* pristine Ru(0001), full inhibitor layer of acetone (bound by acetone → C3H5O* + ½ H2), A = 1.57 nm², θ = 4.4 molecules nm⁻²: r²SCAN+rVV10 average C-Ru bond length to the surface 2.29 Å, average O-Ru bond length to the surface 2.17 Å, mean Bader charge of the largest adsorbed fragment of a molecule -0.56 e, change in the surface-normal dipole moment per cell compared with the uninhibited surface, positive if its positive end is on the vacuum side 1.66 e Å